Computed values

vdW-DF-cx predicts that LaYCl6 in P-6, no. 174 has a θ_D from elastic constants of 271.1 K.
SevenNet-l3i5 (machine-learned potential) gives SnHf2SiO8 in Pmmm, no. 47 a θ_D from elastic constants of 528.1 K.
PET-OMat-S (machine-learned potential) gives Cd2HgSe2S in P3m1, no. 156 a θ_D from elastic constants of 177.0 K.
PET-MAD-S 1.6 (machine-learned potential) predicts that SnSi2CGe2 in Cm, no. 8 has a θ_D from elastic constants of 406.8 K.
PET-MAD-S 1.6 (machine-learned potential) gives Ga2Al2Sb3As in R3m, no. 160 a θ_D from elastic constants of 281.8 K.
SevenNet-l3i5 (machine-learned potential) gives Cs4F2ICl in P4/m, no. 83 a θ_D from elastic constants of 116.2 K.
MACE-MPA-0 (machine-learned potential) predicts that W3Mo2Ru in Amm2 has a θ_D from elastic constants of 339.5 K.
MACE-MPA-0 (machine-learned potential) gives Hf2ZrGeSi2N8 in C2 a θ_D from elastic constants of 455.0 K.
PET-OMAD-S (machine-learned potential) predicts that InAlN2 in Pmn21, no. 31 has a θ_D from elastic constants of 549.2 K.
PET-OMat-S (machine-learned potential) predicts that Cs4IBr3 in Pm-3m, no. 221 has a θ_D from elastic constants of 102.6 K.
PBEsol predicts that Sc3AlN4 in Pm-3m has a θ_D from elastic constants of 941.2 K.
PBEsol predicts that ScInAlBP4 in Cm, no. 8 has a θ_D from elastic constants of 391.0 K.
SevenNet-l3i5 (machine-learned potential) gives LiAg3Mg2C4O12 in P1 a θ_D from elastic constants of 305.0 K.
PBE predicts that Ag2CS3 in Cmc21 has a θ_D from elastic constants of 174.4 K.
PBEsol gives MgZnGe2O6 in R3 a θ_D from elastic constants of 590.0 K.
PBE gives MnNiAlSi in F-43m, no. 216 a θ_D from elastic constants of 557.2 K.
Stillinger-Weber (force field) predicts that CdHg3S2Te2 in Cmm2, no. 35 has a θ_D from elastic constants of 172.2 K.
MACE-MPA-0+D3(BJ) (machine-learned potential) predicts that NaLiCu2Hf4Se10 in Amm2, no. 38 has a θ_D from elastic constants of 203.8 K.
SevenNet-l3i5 (machine-learned potential) gives ZnCdO2 in P-4m2, no. 115 a θ_D from elastic constants of 287.7 K.
PBEsol predicts that MgCdCaO3 in C2/m has a θ_D from elastic constants of 381.6 K.
PBE gives Sn3Si in P-4m2 a θ_D from elastic constants of 238.3 K.
PBE gives SiGeC2 in P-4m2, no. 115 a θ_D from elastic constants of 873.0 K.
PET-OMAD-S (machine-learned potential) predicts that SnSiGe2 in P-4m2 has a θ_D from elastic constants of 276.0 K.
bond-order (force field) predicts that Cd2TeSe in P-4m2, no. 115 has a θ_D from elastic constants of 190.8 K.